Calculated properties

triclinic MgVO3 (P-1, no. 2), temperature: 300, grain: 50
functional: Boltzmann equation in r2SCAN+U
remark: without scattering by spins
average lattice thermal conductivity at room temperature from the Boltzmann transport equation with r2SCAN+U: 11.40 W m⁻¹ K⁻¹
r2SCAN+U BTE phonon thermal conductivity κph in the direction of poorest heat conduction at room temperature: 10.68 W m⁻¹ K⁻¹
r2SCAN+U Boltzmann-transport phonon thermal conductivity anisotropy factor (highest/lowest direction) at room temperature: 1.20
κl,avg at room temperature and grain size d = 50 nm from r²SCAN+U: 6.4 W m⁻¹ K⁻¹

spinel manganese orthotitanate (Fd-3m, no. 227), temperature: 300, grain: 50
functional: Boltzmann equation in r2SCAN+U
remark: without scattering by spins
average lattice thermal conductivity at room temperature from the Boltzmann transport equation with r2SCAN+U: 11.06 W m⁻¹ K⁻¹
r2SCAN+U BTE phonon thermal conductivity κph in the direction of poorest heat conduction at room temperature: 11.06 W m⁻¹ K⁻¹
r2SCAN+U Boltzmann-transport phonon thermal conductivity anisotropy factor (highest/lowest direction) at room temperature: 1.00
κl,avg at room temperature and grain size d = 50 nm from r²SCAN+U: 5.2 W m⁻¹ K⁻¹

monoclinic Ba3Y2Cu2PtO10 (C2/m, no. 12), temperature: 300, grain: 50
functional: Boltzmann equation in r2SCAN+U
remark: without scattering by spins
average lattice thermal conductivity at room temperature from the Boltzmann transport equation with r2SCAN+U: 3.59 W m⁻¹ K⁻¹
r2SCAN+U BTE phonon thermal conductivity κph in the direction of poorest heat conduction at room temperature: 2.79 W m⁻¹ K⁻¹
r2SCAN+U Boltzmann-transport phonon thermal conductivity anisotropy factor (highest/lowest direction) at room temperature: 1.46
κl,avg at room temperature and grain size d = 50 nm from r²SCAN+U: 2.3 W m⁻¹ K⁻¹

monoclinic AgMn(PO4)2 (P2_1/c, no. 14), temperature: 300
functional: Boltzmann equation in r2SCAN+U
remark: without scattering by spins
average lattice thermal conductivity at room temperature from the Boltzmann transport equation with r2SCAN+U: 5.93 W m⁻¹ K⁻¹
lattice thermal conductivity along the least conductive direction at room temperature (r2SCAN+U): 3.09 W m⁻¹ K⁻¹
maximum-to-minimum directional phonon thermal conductivity ratio at room temperature from r²SCAN+U: 2.43

triclinic K2Ni3Ge5O14 (P-1, no. 2)
functional: Boltzmann equation in r2SCAN+U
remark: without scattering by spins
average lattice thermal conductivity at room temperature from the Boltzmann transport equation with r2SCAN+U: 1.83 W m⁻¹ K⁻¹

orthorhombic CoMoTeO6 (P2_12_12, no. 18)
functional: Boltzmann equation in r2SCAN+U+rVV10
remark: without scattering by spins
average lattice thermal conductivity at room temperature from the Boltzmann transport equation with r2SCAN+U: 2.60 W m⁻¹ K⁻¹

orthorhombic LaMoO3 (Pnma, no. 62), temperature: 300, grain: 50
functional: Boltzmann equation in r2SCAN+U
remark: without scattering by spins
average lattice thermal conductivity at room temperature from the Boltzmann transport equation with r2SCAN+U: 5.24 W m⁻¹ K⁻¹
r2SCAN+U BTE phonon thermal conductivity κph in the direction of poorest heat conduction at room temperature: 5.02 W m⁻¹ K⁻¹
r2SCAN+U Boltzmann-transport phonon thermal conductivity anisotropy factor (highest/lowest direction) at room temperature: 1.08
κl,avg at room temperature and grain size d = 50 nm from r²SCAN+U: 3.0 W m⁻¹ K⁻¹

orthorhombic Fe2GeO5 (Pnnm, no. 58), temperature: 300
functional: Boltzmann equation in r2SCAN+U
remark: without scattering by spins
average lattice thermal conductivity at room temperature from the Boltzmann transport equation with r2SCAN+U: 5.83 W m⁻¹ K⁻¹
lattice thermal conductivity along the least conductive direction at room temperature (r2SCAN+U): 4.17 W m⁻¹ K⁻¹
maximum-to-minimum directional phonon thermal conductivity ratio at room temperature from r²SCAN+U: 1.68

triclinic Cu5O2(AsO4)2 (P-1, no. 2), temperature: 300
functional: Boltzmann equation in r2SCAN+U
remark: without scattering by spins
average lattice thermal conductivity at room temperature from the Boltzmann transport equation with r2SCAN+U: 2.43 W m⁻¹ K⁻¹
lattice thermal conductivity along the least conductive direction at room temperature (r2SCAN+U): 1.57 W m⁻¹ K⁻¹
maximum-to-minimum directional phonon thermal conductivity ratio at room temperature from r²SCAN+U: 2.34

Ba3SrMo4O16 (P-4), temperature: 300
functional: Boltzmann equation in r2SCAN+U
average lattice thermal conductivity at room temperature from the Boltzmann transport equation with r2SCAN+U: 2.03 W m⁻¹ K⁻¹
r2SCAN+U BTE phonon thermal conductivity κph in the direction of poorest heat conduction at room temperature: 1.71 W m⁻¹ K⁻¹
r2SCAN+U Boltzmann-transport phonon thermal conductivity anisotropy factor (highest/lowest direction) at room temperature: 1.29
mean relative phonon linewidth at room temperature (BTE, r2SCAN+U): 2.60 %
off-diagonal share of the phonon thermal conductivity at room temperature in an r2SCAN+U BTE calculation: 18.00 %

monoclinic Cu2NiSiO5 (C2/c, no. 15), temperature: 300, grain: 20
functional: Boltzmann equation in r2SCAN+U
remark: without scattering by spins
average lattice thermal conductivity at room temperature from the Boltzmann transport equation with r2SCAN+U: 2.65 W m⁻¹ K⁻¹
r2SCAN+U BTE phonon thermal conductivity κph in the direction of poorest heat conduction at room temperature: 1.87 W m⁻¹ K⁻¹
r2SCAN+U Boltzmann-transport phonon thermal conductivity anisotropy factor (highest/lowest direction) at room temperature: 2.04
κl,avg at room temperature and grain size d = 20 nm from r²SCAN+U: 1.69 W m⁻¹ K⁻¹

monoclinic Ti2VO4 (C2/m, no. 12), temperature: 300
functional: Boltzmann equation in r2SCAN+U
remark: without scattering by spins
average lattice thermal conductivity at room temperature from the Boltzmann transport equation with r2SCAN+U: 18.97 W m⁻¹ K⁻¹
lattice thermal conductivity along the least conductive direction at room temperature (r2SCAN+U): 13.91 W m⁻¹ K⁻¹
maximum-to-minimum directional phonon thermal conductivity ratio at room temperature from r²SCAN+U: 1.59

tetragonal ZnMnSnO4 (P4_122, no. 91), temperature: 300
functional: Boltzmann equation in r2SCAN+U
remark: without scattering by spins
average lattice thermal conductivity at room temperature from the Boltzmann transport equation with r2SCAN+U: 12.02 W m⁻¹ K⁻¹
lattice thermal conductivity along the least conductive direction at room temperature (r2SCAN+U): 11.9 W m⁻¹ K⁻¹
r2SCAN+U Boltzmann-transport phonon thermal conductivity anisotropy factor (highest/lowest direction) at room temperature: 1.03

tetragonal GeV2O6 (P4_2/mnm, no. 136), temperature: 300
functional: Boltzmann equation in r2SCAN+U
remark: without scattering by spins
average lattice thermal conductivity at room temperature from the Boltzmann transport equation with r2SCAN+U: 12.15 W m⁻¹ K⁻¹
lattice thermal conductivity along the least conductive direction at room temperature (r2SCAN+U): 11.35 W m⁻¹ K⁻¹
maximum-to-minimum directional phonon thermal conductivity ratio at room temperature from r²SCAN+U: 1.21